r2SCAN predicts that Zr2RuZn (P4/mmm) (on the lattice of Ti2RuZn) has a mean density of states in a window of roughly ±0.2 eV centred on EF of 0.378 states/eV per atom, an average vF of 4.516 10⁵ m/s, a direction-averaged ωp of 4.547 eV, a bare in-plane plasma frequency ωp,ab of 4.735 eV, a Drude ħω_p (c-axis component) of 4.146 eV and a bulk resistivity × MFP, directional mean of 14.28 10⁻¹⁶ Ω m².

SCAN+rVV10 gives cubic V6RhNi (Pm-3) a mean density of states in a window of roughly ±0.2 eV centred on EF of 0.976 states/eV per atom.

HSEsol predicts that cubic Co3NiAl4 (Im-3m) has a mean density of states in a window of roughly ±0.2 eV centred on EF of 0.272 states/eV per atom, a spin polarization around the Fermi energy of -17.32 % and a largest on-site spin moment of 1.169 μB.

rMGGAC predicts that trigonal GeSiC (P3m1) has a mean density of states in a window of roughly ±0.2 eV centred on EF of 0.162 states/eV per atom.

r²SCAN-L gives orthorhombic ordered Hf0.5Zr0.5PtGa2 (Amm2) a mean density of states in a window of roughly ±0.2 eV centred on EF of 0.386 states/eV per atom.

HSE06 gives tetragonal CdPt5As (P4/mmm) a mean density of states in a window of roughly ±0.2 eV centred on EF of 0.345 states/eV per atom.

HSE12s predicts that HfPd5Al (P4/mmm) has a mean density of states in a window of roughly ±0.2 eV centred on EF of 0.157 states/eV per atom.

N12 gives monoclinic MgSn2 (C2/c) (lattice fixed to that of MgIn2) a mean density of states in a window of roughly ±0.2 eV centred on EF of 0.449 states/eV per atom.

TM predicts that Lu2IrNi3 (R-3m) (on the lattice of Sc2IrNi3) has a mean density of states in a window of roughly ±0.2 eV centred on EF of 0.852 states/eV per atom.

LDA (VWN) gives rhombohedral WAl5 (R32) a mean density of states in a window of roughly ±0.2 eV centred on EF of 0.264 states/eV per atom.

r²SCAN+rVV10 gives cubic TiTaCr4 (F-43m) (-2% isotropic strain within the (110) plane) a mean density of states in a window of roughly ±0.2 eV centred on EF of 0.560 states/eV per atom, a total energy per atom referenced to zero strain of 12.91 meV per atom and a mean in-plane stress σ∥ (positive = tensile) of -7.869 GPa.

vdW-DF3-opt1 gives CaCuC2 (Amm2) a mean density of states in a window of roughly ±0.2 eV centred on EF of 0.312 states/eV per atom and an average vF of 4.355 10⁵ m/s.

r²SCAN+SOC gives hexagonal Pt3Rh (P6_3/mmc) a mean density of states in a window of roughly ±0.2 eV centred on EF of 1.712 states/eV per atom.

r²SCAN+rVV10 predicts that Pd7Co (Fm-3m) has a mean density of states in a window of roughly ±0.2 eV centred on EF of 0.929 states/eV per atom, a spin polarization around the Fermi energy of -59.24 % and a largest on-site spin moment of 2.385 μB.

GAM gives rhombohedral Sb3Se2 (R-3m) (-2.4% isotropic strain within the (0001) plane) a mean density of states in a window of roughly ±0.2 eV centred on EF of 0.755 states/eV per atom and a mean in-plane stress σ∥ (positive = tensile) of -1.133 GPa.

HSE06 predicts that trigonal Mg2Y2LuIn (P-3m1) (-0.75% isotropic strain within the (0001) plane) has a mean density of states in a window of roughly ±0.2 eV centred on EF of 0.558 states/eV per atom, a total energy per atom referenced to zero strain of 1.279 meV per atom and a mean in-plane stress σ∥ (positive = tensile) of -1.077 GPa.

r2SCAN predicts that cubic Li2RhIn (F-43m) has a mean density of states in a window of roughly ±0.2 eV centred on EF of 0.339 states/eV per atom, an average vF of 7.912 10⁵ m/s, a direction-averaged ωp of 6.212 eV and a bulk resistivity × MFP, directional mean of 10.74 10⁻¹⁶ Ω m².

SCAN gives rhombohedral SrNiCu2 (R3m) a mean density of states in a window of roughly ±0.2 eV centred on EF of 0.453 states/eV per atom and an average vF of 5.536 10⁵ m/s.

HISS+SOC gives orthorhombic ZrTa2MoB4 (Pmm2) a mean density of states in a window of roughly ±0.2 eV centred on EF of 0.164 states/eV per atom.

WC gives orthorhombic NiGe (-1% isotropic strain within the (001) plane) a mean density of states in a window of roughly ±0.2 eV centred on EF of 0.344 states/eV per atom, a total energy per atom referenced to zero strain of 2.240 meV per atom and a mean in-plane stress σ∥ (positive = tensile) of -2.379 GPa.

HSE06 gives orthorhombic ordered W1.5Mo0.5Ru (Cmmm) a mean density of states in a window of roughly ±0.2 eV centred on EF of 0.581 states/eV per atom.

HISS gives hexagonal LaNi3Cu2 (P6/mmm) ((0001)-plane biaxial strain: +2.4%, cell clamped out of plane) a mean density of states in a window of roughly ±0.2 eV centred on EF of 0.292 states/eV per atom, a total energy per atom referenced to zero strain of 14.22 meV per atom and a mean in-plane stress σ∥ (positive = tensile) of 6.154 GPa.

r2SCAN gives AuCu I (-1% uniaxial deformation along [110]) a mean density of states in a window of roughly ±0.2 eV centred on EF of 0.286 states/eV per atom, an average vF of 9.793 10⁵ m/s, a total energy per atom referenced to zero strain of 0.293 meV per atom and a uniaxial tensile stress (negative in compression) of -0.684 GPa.

r2SCAN gives tetragonal ScPtCuZn (I-4m2) (lattice fixed to that of ScPtPdZn) a mean density of states in a window of roughly ±0.2 eV centred on EF of 0.568 states/eV per atom and an average vF of 4.755 10⁵ m/s.